SevenNet-0 (machine-learned potential) run on Sr₄Li₄CuAg₃O₈ (Pm) (remark: doubtful: the cell and its end members may not have kept one structure) finished: energy of mixing from SrLiCuO2 and SrLiAgO2 in the P-4m2 structure = -2.653 meV/atom
LDA+U run on Sr₂Li₂CuAgO₄ (C2) (remark: doubtful: it includes the strain energy of another functional's geometry) finished: energy of mixing from SrLiCuO2 and SrLiAgO2 in the P-4m2 structure = -13.87 meV/atom